Compound & Symmetry & Theory & Volume [Å³ per atom] \\
\hline
Y$_{4}$Ni$_{3}$Si & Pmm2 & r2SCAN & 20.8 \\
Rh$_{2}$Ga$_{3}$ & I4/mmm & r2SCAN & 14.0 \\
Y3Sn2Si2 & C2/m & r2SCAN & 23.9 \\
Zr$_{3}$Ti$_{3}$Sn$_{2}$Si & P-62m & r2SCAN & 19.8 \\
Rb$_{3}$GaCl$_{6}$ & Cmc2$_{1}$ & r2SCAN+rVV10 & 32.0 \\
Cu2Au6Al & C2/m & r2SCAN & 15.9 \\
RbMnCmWO$_{6}$ & P2$_{1}$ & r2SCAN+U & 14.3 \\
La$_{8}$SiTe$_{4}$S$_{3}$ & R-3m & r2SCAN+rVV10 & 30.0 \\
Y$_{4}$RhAu$_{3}$ & P4/mmm & r2SCAN & 22.3 \\
C$_{15}$H$_{15}$Cl$_{2}$N$_{3}$O$_{4}$ & P-1 & r2SCAN+rVV10 & 10.2 \\
La3InGe2 & Immm & r2SCAN & 29.0 \\
Y2RuZn & Fm-3m & r2SCAN & 20.8 \\